First-principles data

r²SCAN predicts that LaPb2TaO6 (space group C2/m) (+2.4% biaxial strain in the (001) plane) has an a-axis lattice constant of 10.31 Å, a b of 6.045 Å, a length of lattice vector c of 6.140 Å, a volumetric mass density of 8.781 g/cc, an average nearest-neighbor distance of 2.152 Å and a shortest center-to-vertex distance in the Ta coordination polyhedron of 1.986 Å.